Simulation summary

LaCuZn2Al (space group Imm2); r2SCAN meta-GGA; shear modulus 32.4 GPa; Young's modulus 85.7 GPa; Poisson's ratio σ 0.32; density 6.28 g cm⁻³; hydrostatic bulk modulus 81.5 GPa; A^U 1.5
Sr3Cu4Si2 (space group C2/m); r2SCAN meta-GGA; shear modulus 27.7 GPa; Young's modulus 71.2 GPa; Poisson's ratio σ 0.28; density 5.02 g cm⁻³; hydrostatic bulk modulus 53.5 GPa; A^U 1.1
BaAl2Ge2O8 (space group C2/c); r2SCAN meta-GGA; shear modulus 31.2 GPa; Young's modulus 82.9 GPa; Poisson's ratio σ 0.33; density 3.89 g cm⁻³; hydrostatic bulk modulus 79.2 GPa; A^U 0.81
Na4TiO4 (space group P-1); r2SCAN meta-GGA; shear modulus 29.3 GPa; Young's modulus 75.3 GPa; Poisson's ratio σ 0.28; density 2.70 g cm⁻³; hydrostatic bulk modulus 57.7 GPa; A^U 0.38
Y3Mn2Sb3O14 (space group R-3m); r²SCAN+U; shear modulus 95.2 GPa; Young's modulus 242 GPa; Poisson's ratio σ 0.27; density 5.88 g cm⁻³; hydrostatic bulk modulus 174 GPa; A^U 0.05
WAl3 (space group C2/m); r2SCAN meta-GGA; shear modulus 110 GPa; Young's modulus 267 GPa; Poisson's ratio σ 0.22; density 7.35 g cm⁻³; hydrostatic bulk modulus 156 GPa; A^U 0.31
YAsSe (space group Pnma); r2SCAN meta-GGA; shear modulus 52.1 GPa; Young's modulus 128 GPa; Poisson's ratio σ 0.23; density 5.98 g cm⁻³; hydrostatic bulk modulus 78.6 GPa; A^U 0.37
D024 TiPt3 (space group P63/mmc); r2SCAN meta-GGA; shear modulus 114 GPa; Young's modulus 297 GPa; Poisson's ratio σ 0.31; density 17.4 g cm⁻³; hydrostatic bulk modulus 259 GPa; A^U 0.12
W3P (space group I-42m); r2SCAN meta-GGA; shear modulus 115 GPa; Young's modulus 307 GPa; Poisson's ratio σ 0.33; density 16.6 g cm⁻³; hydrostatic bulk modulus 309 GPa; A^U 0.13
Hf3CrAl3Ge2 (space group P-62m); r2SCAN meta-GGA; shear modulus 70.7 GPa; Young's modulus 180 GPa; Poisson's ratio σ 0.27; density 8.87 g cm⁻³; hydrostatic bulk modulus 131 GPa; A^U 0.36
CuMnSnSe4 (space group Imma); r2SCAN meta-GGA; shear modulus 25.2 GPa; Young's modulus 67.1 GPa; Poisson's ratio σ 0.33; density 5.83 g cm⁻³; hydrostatic bulk modulus 67.1 GPa; A^U 1.3
CrCo5Al6 (space group Cmmm); r2SCAN meta-GGA; shear modulus 119 GPa; Young's modulus 285 GPa; Poisson's ratio σ 0.20; density 5.94 g cm⁻³; hydrostatic bulk modulus 159 GPa; A^U 0.44